DFT results

We ran r2SCAN on 6H-perovskite Ir2TiBa3O9 and found that its DOS(E_F) (with SOC) is 0.17 per eV per atom. We ran r2SCAN on La2MnPd3Sn4 (P-4m2) (remark: metallic, and in good metals electrons carry most of the heat) and found that its Pugh ratio (K/G) is 5.04, its transverse sound velocity is 1.49 km s⁻¹, its Debye-averaged speed of sound is 1.69 km s⁻¹, its characteristic Debye temperature Θ is 177 K and its minimum phonon thermal conductivity is 0.46 W/m-K. We ran HSE06 on H_i in stannite SnCdCu2S4 (remark: further charges may be stable) and found that its charge-state transition level (1+/1-) referenced to the VBM is 1.10 eV and its charge-state transition level (1+/1-) under the CBM is 0.10 eV. When amorphous Al0.8La0.2O1.5 on GaN is calculated with r2SCAN (remark: a learned potential made the glass), the insulator mass density ρ is 3.713 g/cc and the electronic dielectric constant of the gate insulator is 2.930. When triclinic In2ZnSe3S (P1) is calculated with r2SCAN+rVV10, the root-mean-square displacement of selenium atoms along a at 298 K is 0.111 Å, the rms vibrational amplitude of Se in the b direction at 298 K is 0.110 Å, the u_rms of Se along c at 298 K is 0.110 Å, the root-mean-square displacement of sulfur atoms along a at 298 K is 0.111 Å, the rms vibrational amplitude of S in the b direction at 298 K is 0.114 Å and the u_rms of S along c at 298 K is 0.111 Å. We ran r2SCAN + SOC on tetragonal ZnFe5Ta4 (P4/mmm) and found that its MCA constant is -1.42 MJ/m³ and its E_MCA is -0.25 meV per magnetic atom. We ran r2SCAN+rVV10 with HSE06 band edges on Bi2Se3 on InSe (remark: this method failed a lab check: barrier for holes) and found that its VBO (InSe − Bi2Se3) is -0.172 eV. We ran r2SCAN+rVV10 on monoclinic GaAuTe4 (C2/m) and found that its Au-site V_zz is -19.3 ×10²¹ V/m², its electric field gradient asymmetry η at the gold nucleus is 0.19, its size of the Au NMR quadrupolar coupling C_Q is 255 MHz and its Au NQR frequency ν_NQR (highest line) is 128 MHz. We ran r2SCAN+rVV10 with HSE06 band edges on the MgH2(100)/PbS(100) heterojunction (remark: this method missed its lab check) and found that its CBO (MgH2 − PbS) is 2.25 eV. When monoclinic Al9Fe3Y (C2/m) is calculated with r2SCAN + SOC, the MCA constant is 0.0071 MJ/m³ and the E_MCA is 0.0029 meV per magnetic atom. When gold-197 Mössbauer spectra of orthorhombic Sn3AuLa2 (Fmmm) is calculated with r2SCAN, the QS(Au) is 0.90 mm/s, the Au-site V_zz is 8.33 ×10²¹ V/m² and the electric field gradient asymmetry η at the gold nucleus is 0.34. We ran r2SCAN on triclinic NbLi2O3 (P-1) and found that its density of electronic states at ε_F is 0.026 per eV per atom. When orthorhombic UCoCsS3 (Cmcm) is calculated with r2SCAN+rVV10, the density of electronic states at ε_F is 0.26 per eV per atom. We ran r2SCAN on hexagonal PtGe (P6_3/mmc) and found that its Pt-site V_zz is -14.5 ×10²¹ V/m² and its electric field gradient asymmetry η at the platinum nucleus is 0.00. When gold-197 Mössbauer spectra of orthorhombic AlAuTe2 (Pccm) is calculated with r2SCAN+rVV10, the QS(Au) is -4.67 mm/s, the Au-site V_zz is -43.6 ×10²¹ V/m² and the electric field gradient asymmetry η at the gold nucleus is 0.24. When Ba4Nb3O10 (I4/mmm) is calculated with r2SCAN, the C_abs/V of a small sphere in water (400–700 nm) is 4.9 μm²/μm³ and the C_abs/V of a small sphere in water (700–1350 nm) is 44 μm²/μm³. When Co_i in glassy Zn20Sn20O60 (mean over sites) is calculated with HSE06 (remark: this method failed its lab check; a learned potential made the glass; only 3 of 6 sites gave a value), the U_eff (q = +2) is 2.31 eV. When RbFeMo2O8 (P-3m1) is calculated with r2SCAN + SOC, the orbital magnetic moment of iron with spins along the a axis is 0.010 μB and the orbital moment per Fe atom for M ∥ [0.50 1 0.08] is 0.010 μB. When hexagonal Fe2CaBa3O9 (P6_3/mmc) is calculated with r2SCAN + SOC, the MCA constant is 0.020 MJ/m³ and the E_MCA is 0.013 meV per magnetic atom. When orthorhombic MnNb3 (Immm) is calculated with r2SCAN + SOC, the MCA constant is 0.30 MJ/m³ and the E_MCA is 0.13 meV per magnetic atom. We ran r2SCAN on cubic AlMn4Mo (F-43m) and found that its paramagnetic Curie–Weiss temperature is -1260 K. We ran r2SCAN on B2 AlCo (Pm-3m) (remark: The state that began with all its spins parallel has moments of quite other sizes, and lies 21 meV per spin above this order in r2SCAN, which is far less than in the model. So its spins don't follow the model, and none of these values can be relied on) and found that its paramagnetic Curie–Weiss temperature is -242 K. We ran r2SCAN + SOC on tetragonal PdNi2Cr (P4/mmm) and found that its MCA constant is -0.14 MJ/m³ and its E_MCA is -0.045 meV per magnetic atom. We ran r2SCAN on tetragonal Au2Mg4Ca (P4_2/mnm) and found that its Au-site V_zz is 13.5 ×10²¹ V/m², its electric field gradient asymmetry η at the gold nucleus is 0.11, its size of the Au NMR quadrupolar coupling C_Q is 179 MHz and its Au NQR frequency ν_NQR (highest line) is 89.6 MHz.